According to DFT (r2SCAN), the recoil ejection of F from the surface of HF-modified H:Si0.5Ge0.5(100)-(2×1) (3.3 added HF/nm², originally one H per dimer atom) (kick along the outward normal to the F atom, which has 1 F-Si bond to the surface and is outermost, 1.22 nm² cell at 0 K) has a length of its F-Si bond to the surface (before the kick) of 1.59 Å and a Bader charge of the kicked F (before the kick) of -0.84 e.
According to DFT (r2SCAN), the recoil ejection of F from the surface of Si(110), with one H on each top Si atom, then modified (H replaced by F: 0.8 per nm²) (kick along the outward normal to the F atom, which has 1 F-Si bond to the surface and is outermost, 1.25 nm² cell at 0 K) has a length of its F-Si bond to the surface (before the kick) of 1.63 Å and a Bader charge of the kicked F (before the kick) of -0.86 e.